Calculated properties

We ran r2SCAN meta-GGA on cleavage through a sheet of Y on Cu sites in the (100) plane of Cu [Fm-3m] (3.92 Y per nm² or 1 per 4 primitive cells of the plane, neutral cell, cut between atomic planes 1.79 Å apart) and found that its unrelaxed separation energy at an opening displacement of 0.25 Å is 0.216 J/m², its unrelaxed separation energy at an opening displacement of 0.45 Å is 0.552 J/m², its unrelaxed separation energy at an opening displacement of 0.61 Å is 0.856 J/m², its unrelaxed separation energy at an opening displacement of 0.65 Å is 0.934 J/m², its unrelaxed separation energy at an opening displacement of 0.9 Å is 1.398 J/m² and its unrelaxed separation energy at an opening displacement of 1.4 Å is 2.124 J/m².

We ran LAK on r2SCAN geometries on an O atom (neighbours Zn at 1.92 Å (which has 4 O), Zn at 2.02 Å (4 O), Zn at 2.05 Å (3 O), In at 2.23 Å (5 O); 2.67 Å from the defect) at interstitial H (charge -1; as H on metal; nearest metals Zn at 1.7 Å, In at 2.1 Å, In at 3.0 Å, Zn at 3.3 Å and In at 3.9 Å) in amorphous oxide of In and Zn in the atomic ratio 2:1 (remark: such values missed their lab check; a learned potential made the glass; usually not the lowest form at this charge) and found that its nuclear quadrupole coupling constant C_Q of ¹⁷O is -1.26 MHz and its quadrupolar asymmetry is 0.38.

When an O atom (neighbours Zn at 1.92 Å (which has 4 O), Zn at 1.93 Å (4 O), Zn at 2.02 Å (3 O), Zn at 2.06 Å (5 O); 3.53 Å from the defect) at an O vacancy (charge 0; the missing O was bonded to 1 Ga and 3 Zn; nearest metals Zn at 1.7 Å, Zn at 1.8 Å, Zn at 1.9 Å, Ga at 3.0 Å and Zn at 3.2 Å) in amorphous Ga-Zn oxide (Ga:Zn = 1:2) (1 eV broadening, energy scale calibrated to ZnO's measured peak) is calculated with r2SCAN with a full core hole (remark: not checked against measurements; a learned potential made the glass; includes a lasting rearrangement of the glass), the oxygen K-edge photoabsorption cross section at peak 1 of 2 is 1.17 Mb and the O K-edge XAS intensity at the top of peak 2 of 2 (as a cross section) is 0.45 Mb.

When vacancy-mediated migration of Ir in titanium nitride Ti2N [P42/mnm] (at a Ti lattice site with a paired Ti vacancy, rich limits bounded by the pure elements or by spontaneously forming vacancies, no competing compounds included) is calculated with RPBE on r2SCAN geometries (remark: the same calculation in r2SCAN missed its lab check; diffusion in real samples may be far faster), the diffusion activation energy at the equilibrium vacancy concentration under Ti-rich conditions is 5.10 eV and the diffusion activation energy at the equilibrium vacancy concentration under N-rich conditions is 3.32 eV.

We ran HSE06 on r2SCAN+rVV10 geometries on Al0.75Sc0.25N, layered hexagonal, buckling suppressed by constraint, cation-site dopants Ca (8.33%) and Zr (8.33%) (fully relaxed, single Al28Sc12Zr4Ca4N48 SQS) (remark: not checked against measurements) and found that its valence band offset relative to the wurtzite phase (anion-aligned) is 0.47 eV and its ΔCBM vs. wurtzite, anion alignment is -0.26 eV.

We ran binary-encounter-Bethe (BEB) theory on G0W0 levels//ωB97X-D3(BJ) on gaseous WCl5(NH2) (name: amidopentachlorotungsten) (remark: not checked against measurements) and found that its peak total electron-impact ionisation cross-section is 25.1 Å² and its electron energy at which the ionization cross section peaks is 69 eV.

When a parallel bilayer of H-WTe2 on SnS2 sliding from AbC AbA to AbC BcB stacking (sites lettered from the bottom, anions in capitals, strained to a common lattice) is calculated with r2SCAN+rVV10 (remark: not checked against measurements), the lattice parameter a is 3.594 Å, the isotropic in-plane strain imposed on the SnS2 layer is -1.66 % and the biaxial strain of the H-WTe2 layer is 1.52 %.

When an As vacancy near the interface of HfO2 on Ga-terminated GaAs(001) (4.7 Å into the GaAs from interface 1, the upper cation-terminated (001) face of GaAs against HfO2, at a site bonded to 4 Ga) is calculated with HISS (remark: one site in one model; the defect moves or rebonds away from this site; not converged with the cell's size; the same calculation in HSE06 missed its lab check), the disproportionation energy U_eff for 2 D^q → D^(q+1) + D^(q−1), q = -1 is 0.56 eV and the disproportionation energy U_eff for 2 D^q → D^(q+1) + D^(q−1), q = -2 is -0.62 eV.

We ran PBEsol (partly with r2SCAN force constants) + T-matrix and Boltzmann transport on a vacant O lattice site in baddeleyite (ZrO2) (orientation-averaged, tetracoordinated oxygen site, charge-neutral, 1×10²⁶ defects/m³) (remark: the same calculation in r2SCAN missed its lab check; the host's anharmonic force constants fit less well than usual; a lower structure may have been missed; this charge state may not be the stable one) and found that its κ_lat at 300 K with boundary scattering (L = 20 nm) is 4.98 W/m-K, its κ_lat at 300 K with boundary scattering (L = 100 nm) is 7.29 W/m-K and its κ_lat at 300 K with boundary scattering (L = 1000 nm) is 9.50 W/m-K.

We ran r2SCAN meta-GGA on an O atom (bonded to 3 Ga; 3.12 Å from the defect) at an O vacancy with one H 2.4 Å away (charge -1; as H on metal; the missing O was bonded to 3 Ga; the metals nearest to the vacant site are Ga at 1.4 Å, Zn at 2.0 Å, Ga at 2.3 Å, Zn at 3.0 Å and Ga at 3.2 Å) in amorphous multicomponent oxide with In, Ga and Zn cations in a mole ratio of 1:2:1 (remark: such values missed their lab check; a learned potential made the glass; metals trap two of the electrons, and in HSE06 such forms are almost never as stable as charge +1) and found that its nuclear quadrupole coupling constant C_Q of ¹⁷O is 5.35 MHz and its quadrupolar asymmetry is 0.39.

When the surface reaction (CH3)3CNH2(ads) + O(ads) → CH3C(CH2)(CH3)NH2(ads) + OH(ads) on Ru(0001) bearing 9.8 preadsorbed O per nm² (periodic surface cell of 1.02 square nanometres) is calculated with optB88-vdW//rev-vdW-DF2 (remark: the same calculation in rev-vdW-DF2 missed its lab check on clean surfaces' barriers), the transition-state energy relative to the separately adsorbed reactants is 1.81 eV and the E_TS(covered) − E_TS(clean), both relative to the gas phase is 0.91 eV.

When the reaction O-H* + Ti(NMe2)4 → O-Ti(NMe2)3* + HNMe2 (first ligand exchange) on hydroxylated bixbyite In2O3(111), with 3.4 bridging OH per nm² (1.78 nm² cell) is calculated with r2SCAN+rVV10 (remark: this method missed its lab check on barriers; a barrierless path may exist; a lower path may exist; other bonds change too), the activation barrier relative to the adsorbed state is 0.43 eV, the relative energy of the transition state (zero = separated reactants) is -1.32 eV, the energy barrier of the reverse surface reaction, from adsorbed products is 1.27 eV and the overall barrier height, largest energy difference between any state and a later, higher one, counting desorption is 0.69 eV.